Calculated properties

Within G0W0@ωB97X-D3(BJ)//ωB97X-D3(BJ), gaseous Si(allyl)F3 (name: (allyl)trifluorosilane) (remark: not checked against measurements) is found to have a binding energy of occupied level 15, counted from the highest, with levels of like energy grouped of 23.0 eV, a binding energy of occupied level 16, counted from the highest, with levels of like energy grouped of 25.7 eV, a binding energy of occupied level 17, counted from the highest, with levels of like energy grouped of 37.7 eV and a binding energy of occupied level 18, counted from the highest, with levels of like energy grouped of 38.5 eV.